Computed values

Compound	Symmetry	System	Method	Result	lab value
Ba2GaPSe2	Pnma, #62	-	r2SCAN	theoretical band gap 1.3 eV	-
(0001) Bi2CdS4 surface	R-3m, #166	-	r2SCAN+D4	γ_surf 0.1 J m-2	-
scheelite-type lead tungsten oxide	I41/a, #88	-	r2SCANh, of the electrons alone, at long wavelengths	birefringence magnitude 0.056; refractive index 2.094	size of the birefringence = 0.08 (stolzite, at 589 nm), refractive index = 2.3 (single crystal)
ScTeI	Pmmn	-	HSE06 with spin-orbit coupling where it matters, over all directions	electron band mass 0.93 m_0	-
BaCeAs2	R-3m	temperature: 600, bands: hse06, carriers: holes, doping: 19	AMSET without the carriers' screening of phonons (r2SCAN's bands fitted to HSE06's, with spin-orbit coupling)	AMSET hole drift mobility at T = 600 K 14 cm2/V·s; AMSET hole mobility along the second-best axis at 600 K 16 cm2/V·s; Fröhlich scattering fraction for holes in the impurity-free crystal at 600 K 97 %; polar optical phonon scattering rate of holes in the pure crystal at 600 K 143.9 per ps; hole mobility at p = 10¹⁹ cm⁻³ and 600 K (AMSET) 13 cm2/V·s; hole conductivity σ_p from AMSET (10¹⁹ holes/cm³, 600 K) 20 S/cm	-
NaW3O8	Pmma, #51	-	r2SCAN	smallest principal plasma frequency ħω_p 1.80 eV; middle principal plasma frequency normalised by the highest 0.37; flat-surface absorptance averaged over the solar spectrum 42 %; visible light transmittance of a film 10 nm thick 75 %; plasmonic figure of merit −ε′/ε″ at 633 nm 1.54; reflectance at 633 nm 66 %	-
AlB2-type scandium diboride	-	-	r2SCAN	Allen-Dynes logarithmic average frequency ω_ln calculated with the r2SCAN functional 53.5 meV; r2SCAN London penetration depth λ_L in the clean limit 41 nm; coherence length ξ of the defect-free superconductor calculated with the r2SCAN functional 6555 nm; λ_ep⟨(ħω)²⟩ with the r²SCAN functional 1171 meV²	-
(12-32) Y2Mn3Fe surface	R-3m, #166	-	r2SCAN	γ_surf 1.5 J m-2	-
KCaVO4	Cc, #9	-	HSE06	formation enthalpy -2.6 eV/atom	-
MgZn4O5	P3m1, #156	-	r2SCAN	κ_lat along the a axis at 300 K from the phonon Boltzmann equation in r2SCAN 35.78 W/(m·K); κ_ph(300 K) parallel to b from the Peierls–Boltzmann equation at the r²SCAN level 35.78 W/(m·K); κ_L along c at 300 K (r2SCAN-BTE) 19.00 W/(m·K); phonon mean free path at which the normalized cumulative κ_L reaches 0.5 (BTE with r2SCAN, T = 300 K) 76.7 nm; mean κ_lat at 300 K with no phonon–isotope scattering (r2SCAN phonon BTE) 33.07 W/(m·K); four-phonon (4ph) share of scattering among the phonons responsible for heat transport at 300 K from the Peierls–Boltzmann equation in r2SCAN 9.1 %	-
ThHf3Zr4TeS23	Pm, #6	-	r2SCAN+rVV10	average volume per atom 22 Å^3/atom	-
Ca9FeO10	C2/m, #12	-	HSE06	net magnetization 0.2 μ_B/atom	-
Ag2CdSnTe4	I-4, #82	temperature: 300	Boltzmann equation in PET-MAD, on a structure that the potential relaxed and DFT didn't	coherence (tunnelling) conductivity normalised to total κ_L at 300 K (BTE, MLIP force constants) 7.53 %; Γ_4ph/Γ_total of heat-carrying modes (300 K, BTE, ML potential) 28.4 %; phonon mean free path at which the normalized cumulative κ_L reaches 0.5 (BTE with an MLFF, T = 300 K) 65.5 nm; 300 K lattice thermal conductivity (LTC) along a from the Peierls–Boltzmann equation using a machine-learned potential 1.21 W/(m·K); phononic thermal conductivity κ_ph parallel to the crystallographic b axis at 300 K from the BTE with a machine learning potential (MLP) 1.21 W/(m·K); lattice thermal conductivity κ_L in the c direction at 300 K from the phonon BTE with a machine learning interatomic potential 1.13 W/(m·K)	-
Ge5As4P25	P1, #1	-	r2SCAN+rVV10	mass per unit volume 3.87 g/cm^3; E_compound − E_competing phases 65 meV per atom; energy of cohesion 3.51 eV/atom; total density of states (TDOS) at E_F 0.20 per eV per atom	-
RbGaSb4	Pnma, #62	temperature: 600, bands: hse06, carriers: electrons, doping: 19	r2SCAN's bands fitted to HSE06's (with spin-orbit coupling)	HSE06 band gap of the underlying bands, including spin–orbit coupling 0.79 eV	-
BaNiF6 (barium hexafluoronickelate(IV))	R-3m, #166	element: F	PBEsol	site-averaged ¹⁹F isotropic magnetic shielding 419 ppm; range of ¹⁹F NMR shieldings across sites 0 ppm	-